{"compound": "ordered In0.5Ga0.5P", "space_group": "P3m1", "system": "+2% uniaxial strain along [11-20]", "method": "PBE+D3(BJ)", "V/N [Å3/atom]": 23.5}
{"compound": "ZnPbSSe", "space_group": "P3m1", "method": "DFT (PBEsol)", "formation energy per atom [eV atom⁻¹]": -0.46}